First-principles data

r²SCAN predicts that LuNbC2 (R-3m, rhombohedral) has a DOS at EF of 0.147 states/eV per atom. WC predicts that Ni2AgSn (Fm-3m, cubic) has a DOS at EF of 0.581 states/eV per atom and a ⟨vF⟩ of 6.078 10⁵ m/s. LDA predicts that V2CO (R-3m) (at 3 GPa) has a DOS at EF of 0.492 states/eV per atom and a ⟨vF⟩ of 4.496 10⁵ m/s. revPBE gives TaHfSi2 (R-3m, rhombohedral) a DOS at EF of 0.581 states/eV per atom and a ⟨vF⟩ of 5.405 10⁵ m/s. LDA predicts that Sn2GeTe3S2Se (P3m1) has a DOS at EF of 0.523 states/eV per atom. revTPSS predicts that Hf5CN4 (I4/m, tetragonal) has a DOS at EF of 0.245 states/eV per atom. PBE+D3(BJ) gives NaS (F-43m) a DOS at EF of 3.657 states/eV per atom, a ⟨vF⟩ of 1.201 10⁵ m/s and an E − E(P-62m) of 832.8 meV/atom. LAK gives Hg2TeS (R-3m) (on the lattice of Pb2TeS) a DOS at EF of 0.642 states/eV per atom. revPBE gives TaNbN2 (P-6m2) (at 3 GPa) a DOS at EF of 0.181 states/eV per atom and a ⟨vF⟩ of 4.686 10⁵ m/s. rSCAN gives LaAuO2 (P-6m2, hexagonal) a DOS at EF of 0.279 states/eV per atom and a ⟨vF⟩ of 3.184 10⁵ m/s. GGA-PBEsol predicts that PdNiSi (P6_3/mmc, hexagonal) has a DOS at EF of 0.522 states/eV per atom. GGA-PBE gives NiAg (P-6m2, hexagonal) a DOS at EF of 0.990 states/eV per atom and a ⟨vF⟩ of 3.090 10⁵ m/s. r²SCAN predicts that TaZrSi2 (R-3m, rhombohedral) ((0001) in-plane biaxial strain of +1%) has a DOS at EF of 0.550 states/eV per atom, an E_strained − E_unstrained of 1.767 meV/atom and an average in-plane stress (σxx + σyy)/2 (tensile > 0) of 1.591 GPa. GGA-PBE predicts that SbO2 (Fm-3m, cubic) (in the unit cell of BiO2) has a DOS at EF of 0.648 states/eV per atom and a ⟨vF⟩ of 3.015 10⁵ m/s. GGA-PBE gives ScNbC2 (R-3m, rhombohedral) a DOS at EF of 0.155 states/eV per atom and a ⟨vF⟩ of 5.569 10⁵ m/s. GGA-PBEsol predicts that FeCoNi (I4mm, tetragonal) (at a pressure of 4 GPa) has a DOS at EF of 1.245 states/eV per atom, a ⟨vF⟩ of 2.473 10⁵ m/s, a spin polarisation near the Fermi level of -70.07 % and a largest on-site spin moment of 2.575 μB.